First-principles data

Within transition-state theory on optB88-vdW//r2SCAN+rVV10 (no better than guessing on published processes), the initial uptake of MoO2Cl2 with no inhibitor on uncovered Mo(110) compared with a NH2/NH3 (3:1)-terminated AlN(0001) surface, one group per top Al atom (at 10 Pa precursor) (remark: r2SCAN+rVV10 missed its lab check on sticking probabilities; first steps on ideal surfaces, not a film's selectivity; the limits are for a further step that takes 1 s or no time; this approach missed its lab check on selectivity; uptake on AlN is rough; uptake on Mo(110) may be too high) is found to have a lower limit of log10 of the uptake rate on Mo(110) over that on AlN (250 °C) of 3.0, a lower limit of log10 of the uptake rate on Mo(110) over that on AlN (400 °C) of 3.7, a lower limit of log10 of the uptake rate on Mo(110) over that on AlN (550 °C) of 4.0, a upper limit of log10 of the uptake rate on Mo(110) over that on AlN (250 °C) of 6.0, a upper limit of log10 of the uptake rate on Mo(110) over that on AlN (400 °C) of 5.9 and a upper limit of log10 of the uptake rate on Mo(110) over that on AlN (550 °C) of 5.9.